Computed values

ZrTiVO (space group Immm, no. 71) by PET-OMat-S (machine-learned potential) → Voigt–Reuss–Hill shear modulus 39.51 GPa, VRH-averaged elastic modulus E 107.2 GPa, Γ-point frequency of the computational cell's topmost phonon branch 482.1 1/cm, energy relative to the composition-weighted average of ZrTi2O and ZrV2O in their Cmmm forms -21.83 meV atom⁻¹, Poisson's ratio (Voigt–Reuss–Hill average) 0.356, polycrystalline longitudinal sound velocity 5.556 km s⁻¹